Computed values

r2SCAN predicts that the (211) surface plane of hawleyite (CdS) has a surface energy σ of 0.6 J/m².